Calculated properties

4H-silicon carbide, Mg–Si complex (MgSi–SiC), charge-state-specific ground-state geometry / HSE (remark: not checked against measurements) / trap level E$_t$ − E$_v$ (3+/0): 1.14 eV / rate of change with pressure of E$_T$ − E$_V$ for the (+3/0) level: 15 meV/GPa / pressure coefficient of the (+3/0) transition level relative to the conduction band, as depth below the CBM: -13 meV/GPa
amorphous In2O3, O atom (bonded to 3 In at 2.07 to 2.11 Å), defect-free, quenched sample 5 / HSE06 on r2SCAN geometries (remark: such values missed their lab check; a learned potential made the glass) / oxygen-17 quadrupolar coupling C_Q: 6.30 MHz
the reaction HCOOH* → HCO* + OH* on Ru(0001) precovered with 1.9 chd per nm², 1.59 nm² cell, chd: 1,3-cyclohexadiene / harmonic transition-state theory on r2SCAN+rVV10//rev-vdW-DF2 (remark: the same calculation in rev-vdW-DF2 missed its lab check on clean surfaces' barriers; an adsorbed state may be short-lived) / log10(k$_{rev}$/s⁻¹) at 300 °C, per site at unit coverages: 3.6
pristine Co(0001), ordered monolayer of the alcohol C12H26O (R-OH → RO* + ½ H2, R = dodecyl), surface density 5.44 molecules per nm², 2 in each cell / rev-vdW-DF2 (remark: this kind of calculation missed its lab check; such tilts were far too large) / average chain tilt angle with respect to the surface normal: 23 degrees
zinc-blende InP (F-43m), interstitial P, charge -1, C2 symmetry, local vibrational mode: the highest of 4 found about its light atoms, mainly a stretch of P-P / r²SCAN (remark: may depend on the cell's size and k-points) / kinetic energy distribution (KED) fraction for the P atom in the defect: 0.49 / proportion of the vibrational mode's kinetic energy localised on one phosphorus atom 2.17 Å from the defect's phosphorus: 0.48 / angle between ⟨110⟩ and the displacement of the defect P atom: 20 degrees
cyclo[CCHCHCHCHCH] adsorbed on Ru/Si-terminated CsCl-type RuSi(110) precovered with 12.3 Si per nm², simulation cell of 0.97 nm² in the surface plane / rev-vdW-DF2 (remark: the surface itself rearranges) / minimum adsorbate–surface C–Si distance: 1.89 angstrom / longest C-C bond length in the adsorbate: 1.41 angstrom
A-lanthana, F–Hf complex (FO–HfLa), charge +2, on the O site with 6 La at 2.73 Å, atom: Hf with 6 O at 2.04 to 2.20 Å, part of the defect / r²SCAN / net Bader charge on Hf in the ground state: 2.58 e
rutile tin dioxide, Mg substitutional on Sn (MgSn), M$_{tot}$ = 2 μ_B at q = 0, M$_{tot}$ = 1 μ_B at q = -1 / HISS + one-dimensional multiphonon theory with HSE06 coupling (remark: from an extrapolated curve; near or past the s-wave limit, so it only shows fast capture; such values missed their lab check badly, and real capture can be far faster) / direct MPE hole capture cross section at room temperature (initial charge -1): 3.7e-13 cm²
antiparallel bilayer of H-WTe2 on ZrS2 in AbC AcA stacking, registry given bottom first, anions in caps, strained to a shared lattice constant a / optB86b-vdW (remark: not checked against measurements; rough, as the gap is nearly or fully closed; sensitive to the choice of valence shells) / van der Waals gap (distance between facing atomic planes): 3.119 angstrom
dissociation of adsorbed Si$_2$H$_6$ into adsorbed SiH$_3$SiH$_2$ and H on W-covered, Si-terminated tetragonal WSi$_2$(112) (18.5 W nm⁻²), simulation cell of 1.24 nm² in the surface plane / optB88-vdW//rev-vdW-DF2 (remark: the same calculation in rev-vdW-DF2 missed its lab check on clean surfaces' barriers; the surface itself rearranges; the layer is metastable; no saddle, as the path falls straight to the products; a reactant or product has no intact minimum; further bonds break past the saddle) / peak energy of the proposed reaction pathway with respect to the gaseous reactant: -4.23 eV
MgO (Fm-3m), interstitial O, net spin 0 μB at charge 0 and 1 μB at charge -1 / DD-r2SCAN (remark: one charge is never the lowest (negative U)) / trap level E$_t$ − E$_v$ (0/-): 6.22 eV / trap depth E$_c$ − E$_t$ (0/-): 2.40 eV
surface reaction HCOOH_ads → COOH_ads + H_ads on Mo(110) with 6.2 × 10¹⁴ cm⁻² of preadsorbed O, simulation cell of 1.12 nm² in the surface plane / rev-vdW-DF2 (remark: not checked against measurements) / reaction energy with each species adsorbed separately: -0.39 eV
bare (1$\bar{1}$02) surface of α-Al$_2$O$_3$, ordered monolayer of the amine C8H19N (R-NH2 → RNH2*, R = octyl), surface density 4.11 molecules per nm², 1 in each cell / r2SCAN+rVV10 on rev-vdW-DF2 geometries (remark: not checked against measurements) / energy change per molecule on reaction of the gas with the uncoated surface (negative if energy is released): -2.49 eV
amorphous SiO2 on amorphous InGaZnO4, Zn atom (bonded to 4 O at 1.93 to 2.18 Å; 5.1 Å from the defect's centre; 2.1 Å into the amorphous SiO2 from the interface) at an O vacancy with added H (charge +3; 3.0 Å into the amorphous InGaZnO4 from the interface) in a stack / HSE06 ΔSCF (remark: atoms' shifts narrowly missed their lab check; one small model of the interface; includes a wider rearrangement of the stack; an unsure alignment; atoms move off their sites; the passivant doesn't stay bonded at the defect) / Zn 2p binding energy shift with respect to the same atom without the defect: 2.74 eV
ScF$_3$ (100) facet at its site of sixfold coordination, ligand transfer F* + BCl3 → Cl* + BFCl2, which hands Cl to a top Sc atom (originally bonded to 6 F), lateral cell area of 1.62 nm² / r2SCAN+rVV10 / ZPVE correction to the activation barrier from the adsorbed state: -0.01 eV / zero-point correction to the apparent activation barrier, measured from the separated reactants: 0.04 eV / zero-point correction to the adsorption energy before reaction: 0.05 eV / change in zero-point energy from the separated reactants to the separated products: 0.03 eV
hydroxylated α-cristobalite SiO$_2$(101) (single silanols, 4.9 OH/nm²), band of the rock of CH3 bonded to Al (5 modes per cell) at the reacting site after the step O-SiMe3* + Al2Me6 → O-Al2Me5* + SiMe4 (earlier: SiMe3(NMe2) binds at O-H and loses NMe2 as HNMe2), lateral cell size 1.6 nm² / rev-vdW-DF2 (remark: such values missed their lab check in r2SCAN+rVV10; the product may have lower forms; less sure, as it couples to atoms that were held) / intensity-weighted average harmonic wavenumber: 607 cm^-1
aqueous-phase Si–F scission of Si(OH)$_3$-F by the OH⁻ ion, 6 additional explicit H₂O, etchant at 1 mol L⁻¹, alternative pathway (associative) rather than the lowest found / LC-ωPBE-D3(BJ)/SMD//B3LYP-D4 (remark: this method missed its lab check) / maximum Gibbs energy rise from the reactants or any minimum to a later transition state at 25 °C: 55.4 kJ mol⁻¹
amorphous In$_3$GaZn$_2$O$_8$ with an amorphous Al$_2$O$_3$ overlayer, Zn atom (bonded to 3 O at 1.88 to 1.92 Å; 5.3 Å from the defect's centre; 1.6 Å into the amorphous In3GaZn2O8 from the interface) at an In vacancy with added H (charge +1; spin moment 1 μB; 1.6 Å into the amorphous In3GaZn2O8 from the interface) in a stack / HSE06 ΔSCF (remark: atoms' shifts narrowly missed their lab check; one small model of the interface; the mean of any spin-split line; the passivant doesn't stay bonded at the defect) / Zn 2p core-level shift with respect to the mean binding energy in the interior of a-In$_3$GaZn$_2$O$_8$ without the defect: 0.79 eV
β-silicon nitride, Al–B complex (AlSi–BSi), charge -1, spin 1/2, about Cs symmetry, nucleus: Al with 4 N at 1.82 to 1.90 Å, part of the defect, 1.9 Å from the atom with the most spin / DD-PBE0 on HSE06 geometries (remark: the isotropic part lacks core polarization) / isotropic hyperfine parameter a for ²⁷Al: -25.5 MHz / ²⁷Al dipolar hyperfine coupling b (A$_∥$ = a$_{iso}$ + 2b): -0.35 MHz
monoclinic zirconium dioxide, Nb–Y complex (NbZr–YZr), charge +1, spin 1/2, about C1 symmetry, nucleus: O with 1 Nb at 1.89 Å, 1 Zr at 2.23 Å and 1 Y at 2.24 Å, 2.86 Å from the atom with the most spin / PBEsol on HSE06 geometries / Fermi contact hyperfine coupling a$_{iso}$ of ¹⁷O: -3.29 MHz / anisotropic ¹⁷O hyperfine coupling constant b (A∥ = a + 2b): -6.40 MHz / eQV_zz/h at the ¹⁷O nucleus: -0.41 MHz / N↑ − N↓ in the atom's Voronoi cell: 0.041 electrons
isolated slab with 8 metal-atom layers built from bulk P21/c Hf$_{0.5}$Zr$_{0.5}$O$_2$ in the (110) orientation, interleaved Hf and Zr planes, top and bottom surfaces each with 1 HCl adsorbed per 38 Å² cell / LDA on r2SCAN+rVV10 geometries (remark: not checked against measurements; sensitive to the arrangement of H) / absolute electrostatic potential energy difference between the vacuum regions on either side of the slab: 0.12 eV
free-standing (101) slab of tetragonal (P42/nmc) Hf$_{0.5}$Zr$_{0.5}$O$_2$ with 6 cation layers, indexed on a 3.6 × 3.6 × 5.2 Å cell, Hf and Zr in alternate planes, with 2 H2O taken up on each face, doped with 2 La for Hf and 1 O vacancy per 45 Å² cell, dopants in the middle layers / one-shot HSE06 on r2SCAN+rVV10 orbitals and geometries (remark: not checked against measurements; the doped film is only metastable) / ΔE$_{sol}$(La) (hex. La$_2$O$_3$ in, monoclinic HfO$_2$ out): -0.170 eV per La
hydroxylated (111) surface of bixbyite-type Y$_2$O$_3$, bearing 3.1 bridging OH groups per square nanometre, reaction O-H* + YCp3 → O-Y(C5H5)2* + CpH (first ligand exchange), 1.94 nm² slab cell / r2SCAN+rVV10 / length of the newly formed Y-O bond in the product: 2.36 angstrom
TiSi2 (Cmcm), Re migration by the vacancy mechanism, on Ti's site, paired with a vacancy of Ti, axes a < c < b / optB86b-vdW on r2SCAN geometries (remark: the same calculation in r2SCAN missed its lab check; an upper bound) / extrinsic diffusion activation energy (fixed vacancy concentration): 4.34 eV